First-principles data

[PBE0-D3(BJ)//ωB97X-D3(BJ)] gaseous SeMe(OSiMe3), name: methyl(trimethylsiloxo)selenium (remark: not checked against measurements): VIE = 8.10 eV, adiabatic ionisation potential (AIP) = 7.57 eV, electron affinity (adiabatic) = 0.74 eV, vertical detachment energy of the anion = 2.61 eV
[ωB97M-V/SMD//B3LYP-D4] the aqueous oxidation of the Ge-Si bond of GeH(SiH3)2-SiH3 (a cluster model of SiGe) by peracetic acid, 3 further explicit waters, etchant at 1 mol/L, one-step oxidation (remark: this method missed its lab check): electronic energy of the transition state relative to the separated reactants (Ge-O forms, Si-O forms, Ge-Si breaks, O-O breaks and 4 H transfers) = 56.0 kJ/mol
[r²SCAN] substitutional Si on an Al site near the amorphous Al2O3/amorphous SiO2 interface, 4.9 Å deep in the a-Al2O3 layer measured from interface 2, bonded to 5 O (remark: one site in one model; one charge is only metastable; the glass itself may hold the carrier; includes a wider rearrangement of the stack; the same calculation in HSE06 missed its lab check): E(+2/+1) − EV, with EV of amorphous Al2O3 = -0.65 eV
[optB88-vdW//rev-vdW-DF2] Mo((CH3)3CN)2(N(CH3)2)2* → Mo((CH3)3CN)2(CH3NCH2)(N(CH3)2)* + H* step on Mo(110) with a preadsorbed CN layer of 4.6 nm⁻², in-plane cell area 1.75 nm² (remark: the same calculation in rev-vdW-DF2 missed its lab check on clean surfaces' barriers; the layer rearranges into a higher form than its reference, and a lower one may exist; the surface itself rearranges): reverse activation barrier from the separately adsorbed products = 1.06 eV
[HSE06 on r2SCAN geometries] amorphous Ga-Zn mixed oxide with a molar Ga-to-Zn ratio of 1:2, Zn atom (bonded to 4 O; 3.68 Å from the defect) at an O vacancy holding one H (charge -1; as H on metal; the missing O was bonded to 3 Ga; nearest metals Ga at 1.5 Å, Ga at 1.9 Å, Ga at 2.0 Å, Zn at 2.5 Å and Zn at 3.4 Å) (remark: such values missed their lab check; a learned potential made the glass; it may ionize in a larger cell; metals trap two of the electrons, and in HSE06 such forms are almost never as stable as charge +1): ⁶⁷Zn quadrupole coupling constant (C_Q) = -31.1 MHz
[PBEsol on HSE06 geometries] c-indium sesquioxide, Rh_In center, charge +2, spin 1, on the In site with 6 O at a mean 2.18 Å, about Ci symmetry, nucleus: In with 6 O at 2.10 to 2.27 Å, 3.87 Å from the atom with the most spin, mean of 2 alike (remark: the isotropic part lacks core polarization): indium-115 isotropic HFC constant = -10.8 MHz, ¹¹⁵In anisotropic HF coupling A_aniso (A∥ = A_iso + 2A_aniso) = 1.26 MHz
[spin-polarized r2SCAN+rVV10 on geometries relaxed without spin] a shorted capacitor of polar (Pca21) HfO2 (001) between Ti-ended TiN(111) electrodes, 8 cation planes thick, rock-salt TiN strained to fit the film, abrupt single-domain model, polarization counted from cubic fluorite, with 1/2 O removed for each outermost cation at its top interface, polarized away from the top interface (remark: the same calculation in HSE06 missed its lab check): EC − EF at the interface that the polarisation points away from = 1.20 eV, EC − EF at the interface that the polarisation points towards = 1.26 eV, hole SBH at the interface on the tail side of the polarization vector = 3.76 eV, p-type Schottky barrier with polarisation pointing towards the interface = 3.71 eV
[LAK on r2SCAN geometries] Al-site-doped AlP (F-43m) with 3.8×10²⁰ C atoms per cm³ (1.56% of that sublattice), without spin-orbit coupling, periodic arrangement of neutral dopant atoms, undoped bulk r2SCAN cell dimensions (remark: not checked against measurements; one dopant per cell can't show mixed charge states): number of free charge carriers in the host bands per impurity atom = 0.00
[PBEsol ΔSCF on r2SCAN+rVV10 geometries] (1-102) face of alpha-phase Al2O3, hydroxylated to 4.1 terminally bound and 4.1 bridge-bonded OH per nm², Hf atom (bonded to 4 Cl, and to 3 O of the surface) of intact adsorbed HfCl4, surface coverage 0.82 nm⁻² (remark: not checked against measurements; a bond of the surface opens; less sure for a transition metal in a compound): Hf 4f7/2 chemical shift referenced to the hafnium atom bonded to 4 Cl in the free HfCl4 molecule = -2.28 eV
[r2SCAN+rVV10] a free-standing (-111) film of 6 cation layers cut from monoclinic (P21/c) ZrO2, bare, doped with 1 Ce for Zr per 44 Å² cell, dopants in the outermost cation layer (remark: not checked against measurements; the k-mesh can miss a band edge): ionization energy of the surface near the dopants = 6.47 eV, ionization energy (IE) on the side opposite the dopants = 6.85 eV, electron affinity (EA) at the face closest to the dopants = 4.22 eV, electron affinity χ on the far side of the film = 4.60 eV, theoretical VBM–CBM gap (counting any surface states) = 2.25 eV
[r2SCAN + T-matrix] indium(III) phosphide, B_P center, charge state 0, 2 unpaired spins (remark: not checked against measurements; leaves out scattering by the defect's spin or reorientation; rough, as its electronic state depends on the k-points; sensitive to a small gap between the defect's levels): lowest resonant phonon-scattering frequency, sharp or broad, from the scattering phase shifts = 1.0 THz
[HSE06 ΔSCF on r2SCAN+rVV10 geometries] amorphous SiO2 bearing 4.1 OH groups per square nanometer, C atom (in C2H5OSi; bonded to 3 H and C) of the adsorbed product of the step O-H* + (O)2Si(OEt)2* → (O)3Si(OEt)* + EtOH (earlier: Si(OEt)4 binds at O-H and loses OEt as EtOH, then the grafted group loses OEt as EtOH to another O-H), surface coverage 0.69 nm⁻² (remark: its lab check passed, but had no case like this; one small patch, and a learned potential made the glass; the surface is metastable, as it has a lower form; the product may have lower forms): binding energy Eb of the carbon 1s level with respect to the vacuum level of the surface without adsorbates (calibrated to one measured line) = 290.34 eV